Computed values

compound, space group, system, theory, result
PtAg, R-3m, "(10-11) surface, 7.2 Å film", HSEsol, density of states N(E) averaged over approximately E_F ± 0.2 eV 0.645 states/eV per atom
Ru3Ir2Co, P-3m1, "(10-10) surface, 9.2 Å film", LDA, density of states N(E) averaged over approximately E_F ± 0.2 eV 1.416 states/eV per atom; degree of spin polarisation around E_F -6.25 %; highest spin moment of any atom 1.313 Bohr magnetons